Computed values

| Formula | Space group | Theory | Result |
|---|---|---|---|
| Ba2Hf2P3I3 | P-6m2 | PET-MAD-S 1.6 (machine-learned potential) | lowest optical phonon at the zone centre (negative if imaginary) -62.66 cm⁻¹ |
| Sr2TiBiO6 | P4/mmm, No. 123 | PBE | density 6.038 g/cm³; mean distance to the nearest neighbour 2.173 Å; lattice constant a 4.176 Å; lattice constant c 8.326 Å; mean distance from the Bi site to its 6 nearest neighbours 2.147 Å |